InGaZnO4 quenched into the amorphous state at 270 K ps⁻¹, In atom (neighbours O at 2.07, 2.16, 2.18, 2.33 and 2.34 Å; H at 1.88 Å; nearest metal Ga at 2.96 Å; 1.88 Å from the defect) at an O vacancy holding one H (charge 0; as H on metal; the missing O was bonded to 2 In and 1 Ga; nearest metals In at 2.0 Å, In at 2.1 Å, Ga at 2.2 Å, Ga at 3.4 Å and In at 3.5 Å) by LAK on r²SCAN geometries (remark: not checked against measurements; a learned potential made the glass; the structure isn't a minimum in HSE06; the isotropic part lacks core polarization; this form is never the stable one in HSE06) → isotropic hyperfine constant A_iso of ¹¹⁵In 754 MHz, weakest principal hyperfine coupling to the indium-115 nucleus 713 MHz, principal value of A(¹¹⁵In) with the second-largest magnitude 714 MHz, ¹¹⁵In hyperfine coupling tensor principal component (largest in magnitude) 835 MHz